{"compound": "orthorhombic ordered W0.25Mo0.75SeTe", "space_group": "Pmm2, No. 25", "system": "substitutional indium impurity at the molybdenum site (InMo) (site 3 of 3), sublattice concentration 1/6", "method": "DFT-HSE06", "remark": "doubtful: the moment doesn't fit the electron count, so bands are partly filled on this k-mesh", "calculated energy of the lowest unoccupied state relative to the highest occupied state [eV]": 0.000, "net spin magnetisation per cell [Bohr magnetons]": 1.5, "largest atomic spin magnetic moment [Bohr magnetons]": 0.597}